Calculated properties

Crystal	Case	Functional	Remark	Result
amorphous Si3N4 with 4.3 NH2 and 4.3 NH per nm²	intact adsorbed HfI4, coverage 0.86 per nm²	r2SCAN on r2SCAN+rVV10 geometries	one small patch, and a learned potential made the glass; the surface is metastable, as it has a lower form; at best metastable, as a reacted form is lower	vacuum-level shift upon adsorption (vs. the adsorbate-free surface) 1.90 eV
gas-phase dissociative electron attachment e⁻ + SnCl2(OtBu) → SnCl2 + OtBu⁻	-	ωB97M-V//ωB97X-D3(BJ)	not checked against measurements	thermochemical threshold E_th(0 K) -0.36 eV
*HCO → *CO + *H over Ir(211)	-	rev-vdW-DF2	the saddle is mainly another motion than the bond's breaking	d(C–H) at the transition state for the bond being cleaved 1.15 angstrom; TS imaginary mode frequency with a frozen slab (absolute value) 172 cm-1; q_ads(TS), net Bader charge -0.12 e; ZPE(TS) − ZPE(reactant state) -0.07 eV
0.5 ML O(3-fold hollow)/Mo(110)-(2×1)	Zr atom (bonded to 4 N, and to 2 O of the surface) of intact adsorbed Zr(NMe2)4, adsorbed at a surface density of 0.89 × 10¹⁴ per cm²	RPBE ΔSCF on r2SCAN+rVV10 geometries	not checked against measurements; partly dissociated, with a bond stretched by over 18%; less sure for a transition metal in a compound	core-level Zr 3d5/2 binding-energy shift (relative to Zr bonded to 4 N in gaseous Zr(NMe2)4, after adding the adsorbate-free surface's work function) 0.52 eV
CH₃CH(CH₃)NC(CH₃)N(a) → CH₃CH(CH₃)NCCH₃(a) + N(a) on the Al-terminated (001) face of θ-CuAl₂	-	RPBE//rev-vdW-DF2	-	activation barrier relative to the adsorbed reactant 1.09 eV
single gas-phase pair of neutral Be and Ta atoms	classical trajectories on the repulsive branch of the lowest potential curve found, at the stated c.m. energy	scalar-relativistic LDA	not checked against measurements	cross section for momentum transfer at an energy of 100 eV 2.31 Å²; cross section for momentum transfer at an energy of 300 eV 1.31 Å²; cross section for momentum transfer at an energy of 1000 eV 0.614 Å²; cross section for momentum transfer at an energy of 3000 eV 0.271 Å²
reaction Co(acac)* → Co* + acac* on Si-terminated CoSi2(111)	acac: acetylacetonate	rev-vdW-DF2	this method missed its lab check; the barrier may be too low, as DFT didn't follow the whole path	activation barrier relative to the adsorbed reactant 0.62 eV
1T-Nb₂CS₂	r2SCAN-optimized geometry	r2SCAN+SOC + Boltzmann transport with a constant mean free path	the same calculation in r2SCAN missed its lab check; without dispersion, so weakly bound layers or chains may lie too far apart; so anisotropic that a polycrystal's value can lie far from the mean; numerically unsure, as it hardly conducts in one direction	apparent carrier concentration from the magnitude of the mean Hall coefficient at 295 K 1.42 ×10²² cm⁻³